DFT results

At the r²SCAN level, CeCrB4 (cerium chromium boride) in Cmmm shows a net moment of 0.00 μB/atom.
According to r²SCAN, NaLi2As in P63/mmc has a net moment of 0.00 μB/atom.
According to r²SCAN, Cr2SeS2 in C2/c (remark: the magnetic order is undecided) has a net moment of 0.30 μB/atom.
According to PBE, C15 ZrMn2 in Fd-3m has a net moment of 0.50 μB/atom.
According to PBE, LaPdSi (lanthanum palladium silicide) in P63/mmc has a net moment of 0.00 μB/atom.
According to r²SCAN, the W-Cr-Pt compound WCrPt2 in Pmm2 has a net moment of 0.00 μB/atom.
According to r2SCAN+U, NiFeO3 (nickel iron oxide) in R-3 (remark: the magnetic order is undecided) has a net moment of 0.40 μB/atom.
According to r²SCAN, Tl2Ba2CaNi2O8 in I4/mmm has a net moment of 0.09 μB/atom.
At the HSE06 level, CoMnFe2O6 (cobalt manganese iron oxide) in R3 shows a net moment of 0.00 μB/atom.
At the r2SCANh level, Bi2SeS2 in P-3m1 shows a net moment of 0.00 μB/atom.
At the r²SCAN level, In2AlHTe4 in Cm shows a net moment of 0.00 μB/atom.
According to r2SCAN+rVV10, BrCl in Pbam has a net moment of 0.00 μB/atom.
At the r2SCAN+U level, RbMnF5 in P4/m shows a net moment of 0.00 μB/atom.
According to PBE, NaBe4P3 (sodium beryllium phosphide) in R-3m has a net moment of 0.00 μB/atom.
At the r2SCAN+rVV10 level, tetragonal antiperovskite Li2(OH)Cl shows a net moment of 0.00 μB/atom.
At the PBE level, Th6IrAl2 in I4/m shows a net moment of 0.00 μB/atom.
At the r²SCAN level, Ta2BC in Pmmn shows a net moment of 0.00 μB/atom.
According to HSE06, LiHS in Ama2 has a net moment of 0.00 μB/atom.
At the r²SCAN level, SrCo2S2 (strontium cobalt sulfide) in I4/mmm shows a net moment of 0.80 μB/atom.
According to r²SCAN, K2MoS3 in P321 has a net moment of 0.00 μB/atom.
At the PBE level, LaNi3O4 (lanthanum nickel oxide) in Pm-3n shows a net moment of 0.07 μB/atom.
According to PBE, VOsB8 (vanadium osmium boride) in P21212 has a net moment of 0.00 μB/atom.
According to r2SCAN+rVV10, HfF3 (hafnium fluoride) in Pm-3m has a net moment of 0.23 μB/atom.
According to r²SCAN, ZrHg3GeTe in P4/nmm has a net moment of 0.00 μB/atom.